First-principles data

formula, case, method, remark, infrared band strength per cell for out-of-plane polarisation [km/mol]
OH-terminated α-cristobalite SiO2(101) with 4.9 single Si-OH groups per nm², "band of the Mo-O stretch of O bonded to Mo and Si (mixed with the Si-O stretch of O bonded to Mo and Si; one mode per cell) at the reacting site after the step O-MoCl4* + AlMe3 → O-MoMeCl3* + AlMe2Cl (earlier: MoCl5 binds at O-H and loses Cl as HCl), supercell cross-section 1.6 nm²", PBEsol, not checked against measurements; the product may have lower forms, 400